DFT results

compound  symmetry  system  theory  result
AuSc3C  Imma  Mössbauer signal from 197Au nuclei  r2SCAN  quadrupole splitting (Au) -1.94 mm/s; field gradient Vzz (Au) -17.3 ×10²¹ V/m²; field gradient's asymmetry (Au) 0.58
AuCuAg2F6  P-1  Mössbauer signal from 197Au nuclei  r2SCAN  quadrupole splitting (Au) 0.63 mm/s; field gradient Vzz (Au) 5.71 ×10²¹ V/m²; field gradient's asymmetry (Au) 0.51
PtIrLaGe2  P4/nmm  Mössbauer signal from 193Ir nuclei  r2SCAN  quadrupole splitting (Ir) -0.33 mm/s; field gradient Vzz (Ir) -2.13 ×10²¹ V/m²; field gradient's asymmetry (Ir) 0.00
ScAuZn4  P6/mmm  197Au Mössbauer spectrum  r2SCAN  quadrupole splitting (Au) -1.49 mm/s; field gradient Vzz (Au) -14.1 ×10²¹ V/m²; field gradient's asymmetry (Au) 0.00
Tl2AuTaS4  Fddd  197Au Mössbauer spectrum  r²SCAN+rVV10  quadrupole splitting (Au) -1.51 mm/s; field gradient Vzz (Au) -14.1 ×10²¹ V/m²; field gradient's asymmetry (Au) 0.29
AuAgSb4  P2/m  Mössbauer signal from 197Au nuclei  r²SCAN+rVV10  quadrupole splitting (Au) -0.38 mm/s; field gradient Vzz (Au) -3.60 ×10²¹ V/m²; field gradient's asymmetry (Au) 0.11
AuZr2  C2/m  Mössbauer signal from 197Au nuclei  r2SCAN  quadrupole splitting (Au) -2.26 mm/s; field gradient Vzz (Au) -19.8 ×10²¹ V/m²; field gradient's asymmetry (Au) 0.70
Al7Au3Y  R-3c  Mössbauer signal from 197Au nuclei  r2SCAN  quadrupole splitting (Au) -0.71 mm/s; field gradient Vzz (Au) -6.07 ×10²¹ V/m²; field gradient's asymmetry (Au) 0.83
ZnAuIrHf  I-4m2  Mössbauer signal from 193Ir nuclei  r2SCAN  quadrupole splitting (Ir) -2.62 mm/s; field gradient Vzz (Ir) -17.0 ×10²¹ V/m²; field gradient's asymmetry (Ir) 0.00
Au2GaSn8  C2/m  197Au Mössbauer spectrum  r2SCAN  quadrupole splitting (Au) 0.83 mm/s; field gradient Vzz (Au) 6.84 ×10²¹ V/m²; field gradient's asymmetry (Au) 0.98
In3AuY  I4mm  Mössbauer signal from 197Au nuclei  r2SCAN  quadrupole splitting (Au) -0.24 mm/s; field gradient Vzz (Au) -2.28 ×10²¹ V/m²; field gradient's asymmetry (Au) 0.00
IrPtSr2N2  Pmmm  Mössbauer signal from 193Ir nuclei  r2SCAN  quadrupole splitting (Ir) -8.71 mm/s; field gradient Vzz (Ir) -56.4 ×10²¹ V/m²; field gradient's asymmetry (Ir) 0.10